Calculated properties

Compound	Space group	System	Method	Remark	Result
Ca2Mg3In	R-3m	Cd substituting for Mg, 1 in 12	WC	-	density of states within about 0.4 eV of the Fermi energy 0.593 states/eV per atom
ordered W$_{0.25}$Mo$_{0.75}$	No. 71	(0 1 0)-oriented surface, 4.4 Å thick film	DFT-PBEsol	-	nearest-neighbor distance averaged over all atoms 2.556 Å; z$_{max}$ − z$_{min}$ of the slab's atomic positions 2.054 Å; shortest interatomic distance d$_{min}$ 2.554 Å
ScGe$_{2}$SbS$_{5}$	No. 156	freestanding sheet, 1 monolayer	rev-vdW-DF2	-	cleaving energy 0.37 J/m²
Nb$_{5}$S$_{8}$	No. 12	freestanding sheet, layer count 2	DFT (LDA)	-	E$_{vac}$ − E$_{F}$ 6.06 eV
WC-type molybdenum mononitride	No. 187	(11$\bar{2}$0)-oriented surface, 7.2 Å thick film	PET-OMAD-S (machine-learned potential)	-	specific surface energy 2.11 J/m²
nickel thiophosphate (NiPS$_{3}$)	No. 12	freestanding sheet, 1 monolayer	PBE+D3(BJ)	not the ground state	nearest-neighbor distance averaged over all atoms 2.123 Å; vertical distance between the top and bottom atoms 3.053 Å; cell parameter a 5.764 Å
TiNbO4	Cmmm	neutral Ti vacancy, 24-atom cell, from the pure elements	SevenNet-0 (machine-learned potential)	-	defect formation enthalpy ΔH$_{f}$ 4.77 eV
ordered MoSe$_{0.5}$Te$_{1.5}$	No. 164	-	rev-vdW-DF2	-	formation enthalpy -0.34 eV/atom